Calculated properties

gamma TiAl, at 20 GPa by PBEsol => bulk resistivity at room temperature 15.9 micro-ohm cm; vs experiment: TiAl (phase not stated) at ambient pressure: resistivity = 48.5 μΩ cm (fused sample)